Crystal  Space group  Theory  Result
Ti$_2$CrNi$_9$  P4/mmm  DFT-r2SCAN  interband part of Im ε(ω) at a photon energy of 3 eV 22; interband part of Im ε(ω) at a photon energy of 5 eV 7.9
K1 P1 S1 Se2  Immm  r2SCAN+rVV10  principal EFG component V$_{zz}$ at the Se site 47.4 ×10²¹ V/m²; EFG asymmetry parameter η at the Se site 0.10; principal EFG component V$_{zz}$ at the S site -20.3 ×10²¹ V/m²; EFG asymmetry parameter η at the S site 0.59; magnitude of e²qQ/h at the S site 34.1 MHz; highest NQR transition frequency for S 18.0 MHz
Nb$_2$Te$_3$  P2$_1$/m  DFT-r2SCAN  mean Bader basin volume V$_{Bader}$ of Nb 16.4 Å³; mean Bader basin volume V$_{Bader}$ of Te 31.2 Å³
Tl$_2$CuCl$_3$F  Cmmm  DFT-r2SCAN  CBM effective mass 8.20 m0